Calculated properties

Within r2SCAN meta-GGA, CaWO4 [Cmc21] is found to have a hole eff. mass (a direction) of 1.4 m₀ and an effective mass of holes in the c direction of 6.9 m₀.
Within r²SCAN+rVV10, monoclinic Rb3Sc2PuSe6 [C2/m] is found to have a m*h,b of 7.0 m₀ and a hole eff. mass (a direction) of 14 m₀.
monoclinic InCl4 [C2/m] was studied in r²SCAN+rVV10, where its m*h (2° off [10−1]) equals 6.1 m₀ and its m*h (16° off [101]) equals 50 m₀.
monoclinic C10H8Er2N4O14S [C2/c] was studied in r²SCAN+rVV10, where its effective mass of holes in the c direction equals 2.4 m₀, its m*h,b equals 4.6 m₀ and its effective hole mass mh along the reciprocal axis a* equals 40 m₀.
Within r²SCAN+U+rVV10, monoclinic RbCuFe2Cl8 [C2/m] is found to have a hole effective mass at 3° from the a axis of 14 m₀, a m*h,b of 39 m₀ and a hole effective mass at 3° from the normal to the ab plane of 42 m₀.
CuTiF6 [C2/c] was studied in r2SCAN meta-GGA, where its hole effective mass at 3° from the a axis equals 12 m₀.
Within r²SCAN+rVV10, CdSe [I4/m] is found to have a valence-band hole effective mass within the ab plane of 2.4 m₀ and an effective mass of holes in the c direction of 0.26 m₀. Experimentally, CdSe (P63mc) has a hole mass of 0.45 m_e (in the basal plane). Experimentally, CdSe (wurtzite, P63mc) has a hole mass of 1.1 m_e (along c, A valence band).
Within r²SCAN+rVV10, triclinic CuS2O6F2 [P-1] is found to have a mh* (2° from b) of 3.7 m₀.
triclinic C12H10N2O3 [P-1] was studied in r²SCAN+rVV10, where its hole eff. mass (a direction) equals 1.5 m₀, its effective mass of holes at 3° to the ac-plane normal equals 9.1 m₀ and its hole effective mass at 5° from the normal to the ab plane equals 13 m₀.
Within r²SCAN+U, Sr3YFe2O8 [Cm] is found to have a m*h,b of 2.2 m₀, a mh at 9° to the (100) plane normal of 3.5 m₀ and an effective hole mass along a direction tilted 9° from the c axis of 5.0 m₀.
Within r²SCAN+rVV10, tetragonal KTl2VSe4 [I-42m] is found to have a valence-band hole effective mass within the ab plane of 0.62 m₀ and an effective mass of holes in the c direction of 0.96 m₀.
monoclinic C10H14CuO4 [P21/c] was studied in r²SCAN+rVV10, where its m*h,b equals 11 m₀ and its mh at 3° to the (100) plane normal equals 22 m₀.